{"formula": "amorphous-phase InGaZnO4", "case": "Zn atom (bonded to 4 O; 3.55 Å from the defect) at an O vacancy (charge +2; the missing O was bonded to 3 In and 1 Ga; nearest metals In at 2.2 Å, Ga at 2.2 Å, In at 2.4 Å, In at 2.9 Å and Zn at 3.5 Å)", "xc": "HSE06 on r2SCAN geometries", "remark": "such values missed their lab check; a learned potential made the glass", "C_Q (e²qQ/h) of ⁶⁷Zn [MHz]": 17.7}